r2SCAN + spin-orbit coupling predicts that Nb4BaO6 (P4/mmm) (r2SCAN lattice parameters and atomic positions) has an average carrier speed at the Fermi level of 5.22 ×10⁵ m/s.
LAK predicts that CaIr3Si7 (R-3c) (r2SCAN structure) has an average carrier speed at the Fermi level of 4.09 ×10⁵ m/s.